Calculated properties

Calculations on the gas-phase ion-pair process e⁻ + BH(NH2) → BH⁺ + NH2⁻ + e⁻ with CCSD(T)//ωB97X-D3(BJ) (remark: not checked against measurements) yield a thermochemical threshold Eth(0 K) of 13.95 eV.
Calculations on the gas-phase ion-pair formation e⁻ + HfCl4(PMe3) → HfCl3(PMe3)⁺ + Cl⁻ + e⁻ with PBE0-D3(BJ)//ωB97X-D3(BJ) (remark: not checked against measurements) yield a thermochemical threshold Eth(0 K) of 6.98 eV.
With PBE0-D3(BJ)//ωB97X-D3(BJ), we obtain for the gas-phase dissociative ionization e⁻ + WCl5(OMe2) → WCl5⁺ + Me2O + 2 e⁻ (remark: not checked against measurements) a thermochemical threshold Eth(0 K) of 9.31 eV.
With CCSD(T)//ωB97X-D3(BJ), we obtain for the gas-phase dissociative ionization e⁻ + AlCl(OH)2 → AlCl(OH)⁺ + OH + 2 e⁻ (remark: not checked against measurements) a thermochemical threshold Eth(0 K) of 13.07 eV.
With CCSD(T)//ωB97X-D3(BJ), we obtain for the gas-phase dissociative electron attachment e⁻ + TiF(OH)2 → TiF(OH)⁻ + OH (remark: not checked against measurements) a thermochemical threshold Eth(0 K) of 4.52 eV.
Calculations on the gas-phase dissociative ionization e⁻ + InMe(NMe3) → InMe⁺ + NMe3 + 2 e⁻ with CCSD(T)//ωB97X-D3(BJ) (remark: not checked against measurements) yield a thermochemical threshold Eth(0 K) of 7.93 eV.
Calculations on dissociative electron attachment to gas-phase RuF2(CO) yielding RuF(CO)⁻ + F with r2SCAN-D4//ωB97X-D3(BJ) (remark: not checked against measurements) yield a thermochemical threshold Eth(0 K) of 2.12 eV.
With r2SCAN-D4//ωB97X-D3(BJ), we obtain for the gas-phase reaction e + SnF3I → SnF3 + I⁺ + 2e (remark: not checked against measurements) a thermochemical threshold Eth(0 K) of 12.80 eV.
Calculations on the gas-phase dissociative ionization e⁻ + Rh(acac)(C2H4)2 → Rh(acac)(C2H4) + C2H4⁺ + 2 e⁻ (acac: acetylacetonato) with r2SCAN-D4//ωB97X-D3(BJ) (remark: not checked against measurements) yield a thermochemical threshold Eth(0 K) of 12.09 eV.
With r2SCAN-D4//ωB97X-D3(BJ), we obtain for the gas-phase dissociative electron attachment e⁻ + C2HF3 → CF2⁻ + CHF (parent molecule: trifluoroethylene) (remark: not checked against measurements) a thermochemical threshold Eth(0 K) of 4.40 eV.
With CCSD(T)//ωB97X-D3(BJ), we obtain for the gas-phase dissociative electron attachment e⁻ + GeH3(vinyl) → GeH2(vinyl) + H⁻ (remark: not checked against measurements) a thermochemical threshold Eth(0 K) of 2.82 eV.
With r2SCAN-D4//ωB97X-D3(BJ), we obtain for the H⁻ + RuHF2⁺ ion-pair channel of gas-phase RuH2F2 under electron impact (remark: not checked against measurements) a thermochemical threshold Eth(0 K) of 12.16 eV.
Calculations on the gas-phase electron-impact dissociative ionization CH3CHF2 + e⁻ → CHF2CH2⁺ (rearranged) + H + 2e⁻ (parent molecule: 1,1-difluoroethane) with CCSD(T)//ωB97X-D3(BJ) yield a thermochemical threshold Eth(0 K) of 12.06 eV.
With PBE0-D3(BJ)//ωB97X-D3(BJ), we obtain for the gas-phase dissociative electron attachment e⁻ + GeF → Ge⁻ + F (remark: not checked against measurements) a thermochemical threshold Eth(0 K) of 3.86 eV.
With CCSD(T)//ωB97X-D3(BJ), we obtain for the gas-phase EI fragmentation pathway RhI(CO)3 + e⁻ → [RhI(CO)2]⁺ + CO + 2e⁻ (remark: not checked against measurements) a thermochemical threshold Eth(0 K) of 10.23 eV.
With ωB97M-V//ωB97X-D3(BJ), we obtain for the gas-phase reaction e + AcOH → OAc + H⁺ + 2e (parent molecule: acetic acid) a thermochemical threshold Eth(0 K) of 18.12 eV.
With r2SCAN-D4//ωB97X-D3(BJ), we obtain for the gas-phase ion-pair formation e⁻ + SnCl4(NMe3) → SnCl3(NMe3)⁺ + Cl⁻ + e⁻ (remark: not checked against measurements) a thermochemical threshold Eth(0 K) of 6.35 eV.
Calculations on the reaction SnH2I(g) + e⁻ → SnHI⁺(g) + H(g) + 2e⁻ with CCSD(T)//ωB97X-D3(BJ) (remark: not checked against measurements) yield a thermochemical threshold Eth(0 K) of 10.31 eV.
Calculations on the gas-phase dissociative ionization e⁻ + AlH(tBu) → AlH + tBu⁺ + 2 e⁻ with ωB97M-V//ωB97X-D3(BJ) (remark: not checked against measurements) yield a thermochemical threshold Eth(0 K) of 7.89 eV.
With ωB97M-V//ωB97X-D3(BJ), we obtain for the reaction GeH(GeH3)(g) + e⁻ → GeH(g) + GeH3⁻(g) (remark: not checked against measurements) a thermochemical threshold Eth(0 K) of 0.64 eV.
Calculations on the gas-phase dissociative electron attachment e⁻ + GaMe2(O2CH) → GaMe(O2CH) + CH3⁻ with r2SCAN-D4//ωB97X-D3(BJ) (remark: not checked against measurements) yield a thermochemical threshold Eth(0 K) of 3.21 eV.
Calculations on the gas-phase dissociative electron attachment e⁻ + AlMe2(GeH3) → AlMe2⁻ + GeH3 with CCSD(T)//ωB97X-D3(BJ) (remark: not checked against measurements) yield a thermochemical threshold Eth(0 K) of 2.04 eV.
Calculations on the reaction (CH2SiH3)2(g) + e⁻ → SiH3CH2CH2SiH2⁺(g) + H(g) + 2e⁻ (parent molecule: 1,4-disilabutane) with r2SCAN-D4//ωB97X-D3(BJ) (remark: not checked against measurements) yield a thermochemical threshold Eth(0 K) of 10.09 eV.
With r2SCAN-D4//ωB97X-D3(BJ), we obtain for the gas-phase dissociative ionization e⁻ + GePhCl3 → GeCl3⁺ + Ph + 2 e⁻ (remark: not checked against measurements) a thermochemical threshold Eth(0 K) of 12.00 eV.
With ωB97M-V//ωB97X-D3(BJ), we obtain for the gas-phase ion-pair formation e⁻ + Ru(CO)4 → Ru(CO)3⁻ + CO⁺ + e⁻ (remark: not checked against measurements; unsure, as CCSD(T) disagrees) a thermochemical threshold Eth(0 K) of 14.24 eV.
Calculations on the gas-phase dissociative electron attachment e⁻ + SiH2(SiMe3) → SiH(SiMe3)⁻ + H with CCSD(T)//ωB97X-D3(BJ) (remark: not checked against measurements) yield a thermochemical threshold Eth(0 K) of 1.61 eV.
Calculations on the gas-phase dissociative electron attachment e⁻ + Zr(OiPr) → Zr + OiPr⁻ with CCSD(T)//ωB97X-D3(BJ) (remark: not checked against measurements; an atom's spin-orbit lowering may be too small) yield a thermochemical threshold Eth(0 K) of 3.24 eV.
With r2SCAN-D4//ωB97X-D3(BJ), we obtain for the gas-phase ion-pair formation e⁻ + AlCl2(NEtMe) → AlCl(NEtMe)⁺ (rearranged) + Cl⁻ + e⁻ (remark: not checked against measurements) a thermochemical threshold Eth(0 K) of 8.09 eV.
Calculations on the gas-phase dissociative ionization e⁻ + Si(NsBu2) → Si⁺ + NsBu2 + 2 e⁻ with PBE0-D3(BJ)//ωB97X-D3(BJ) (remark: not checked against measurements) yield a thermochemical threshold Eth(0 K) of 11.95 eV.
With PBE0-D3(BJ)//ωB97X-D3(BJ), we obtain for the gas-phase dissociative electron attachment e⁻ + MoO2Cl → MoO2 + Cl⁻ (remark: not checked against measurements) a thermochemical threshold Eth(0 K) of 1.00 eV.
Calculations on the gas-phase dissociative ionization e⁻ + nPrCOOH → CH2C(O)OH + C2H5⁺ + 2 e⁻ (parent molecule: butyric acid) with CCSD(T)//ωB97X-D3(BJ) yield a thermochemical threshold Eth(0 K) of 11.73 eV.
Calculations on the gas-phase dissociative electron attachment e⁻ + IrF3(NH2) → IrF2(NH2) + F⁻ with B2GP-PLYP-D3(BJ)//ωB97X-D3(BJ) (remark: not checked against measurements) yield a thermochemical threshold Eth(0 K) of 0.07 eV.